DFT results

CaPt2SrZn (Imm2, #44) / DFT-r2SCAN / second-order elastic constant C44: 26.1 GPa / second-order elastic constant C55: 27.9 GPa / second-order elastic constant C66: 44.2 GPa
Co15V2Y2 (R-3m, #166) / DFT-r2SCAN / second-order elastic constant C11: 266 GPa / second-order elastic constant C12: 119 GPa / second-order elastic constant C13: 104 GPa / second-order elastic constant C33: 286 GPa / second-order elastic constant C44: 60.6 GPa / second-order elastic constant C14: -0.9 GPa
As4BaCu8 (I4/m, #87) / DFT-r2SCAN / second-order elastic constant C16: 11.5 GPa
BaLa5Te6 (C2/m, #12) / r²SCAN+rVV10 / second-order elastic constant C44: 47.1 GPa / second-order elastic constant C55: 46.7 GPa / second-order elastic constant C66: 29.7 GPa / second-order elastic constant C15: -24.5 GPa / second-order elastic constant C25: 25.6 GPa / second-order elastic constant C35: 0.2 GPa